transition-state theory on rev-vdW-DF2//r2SCAN+rVV10 predicts that the reaction [C4H9S]* + HfCl4 → Cl* + [C4H9S]HfCl3* at a full inhibitor layer of butanethiol (bound by BuSH + OH* → C4H9S* + H2O; 3.8 per nm²) on m-HfO₂(1̄11) with surface hydroxyls present as bridging OH (2.3 nm⁻²) and terminal OH (2.3 nm⁻²) (1.31 nm² supercell, gas pressure 10 Pa) (remark: not checked against measurements; from a constrained structure, not a true saddle; in the adsorbed product the ligand only bridges to the surface; the product can fall back, so it assumes a further step that takes 1 s; the top may be a constrained point on the way into the layer; the top of the way in, as none of the reaction's own was located; with estimated vibrations) has a log10 of the net rate per site in s⁻¹ at 150 °C, ignoring competing reactions of -0.3, a log10 of the net rate per site in s⁻¹ at 250 °C, ignoring competing reactions of -2.2 and a log10 of the net rate per site in s⁻¹ at 350 °C, ignoring competing reactions of -4.2.